First-principles data

At the PBE+U level, tetragonal Cu₈GdGe₂Ni in I4₁/amd, no. 141 shows a lattice constant a of 10.10 Å and a lattice constant c of 6.595 Å. According to LAK, rhombohedral Cd₃MgSe₇Zn₃ in R3m, no. 160 (remark: doubtful: it includes the strain energy of another functional's geometry) has a formation energy of -0.9 eV/atom. At the DFT-PBEsol level, rhombohedral C₅Si₄Sn in R3m, no. 160 (+4.5% biaxial strain parallel to (0001)) shows a calculated band gap of 1.2 eV. According to rSCAN, tetragonal HfN₃Nb₂ in I4/mmm, no. 139 (+2% axial strain in the [001] direction) has a density of states within about 0.2 eV of the Fermi level of 0.332 states/eV per atom. At the DFT-PBEsol level, tetragonal Ga₂PSb in P4̄m2, no. 115 (+2% biaxial strain parallel to (001)) (remark: without LO-TO splitting) shows a highest zone-center phonon frequency of 310 cm-1. According to PET-MAD-S 1.6 (machine-learned potential), tetragonal Si₂W (-3.6% axial strain in the [001] direction) has an energy relative to the unstrained cell of 27.32 meV/atom and a uniaxial stress, positive in tension of -18.90 GPa. According to DFT-PBEsol, triclinic Ag₂As₂HgMgS₆ in P1, no. 1 (+0.75% axial strain in the [100] direction) has a mean electron effective mass of 0.43 m_e. According to PBE+D3(BJ), ZrBr in R-3m (+2.4% biaxial strain in the (0001) plane) (remark: doubtful) has a density of states within about 0.2 eV of the Fermi level of 0.171 states/eV per atom. According to DFT-PBEsol, orthorhombic CdN₂ in Pna2₁, no. 33 has a density of 6.530 g/cm³, a mean distance to the nearest neighbour of 1.676 Å, a lattice constant a of 8.350 Å, a lattice constant b of 4.478 Å, a lattice constant c of 3.820 Å and a mean distance from the N site to its 2 nearest neighbours of 1.461 Å. At the TPSS level, tetragonal AgCl₂Na in P4/mmm, no. 123 shows a calculated smallest direct gap of 3.615 eV. At the DFT-PBE level, orthorhombic Ge₂Pt₃SiTi₃ in C222₁, no. 20 shows a hole mass (harmonic mean over directions) of 0.691 m_e and an energy relative to the I-4m2 order of -1.085 meV/atom. According to DFT-PBEsol, B2 ClK (remark: doubtful: it includes the strain energy of another functional's geometry) has an energy relative to the rocksalt structure of 65.82 meV/atom.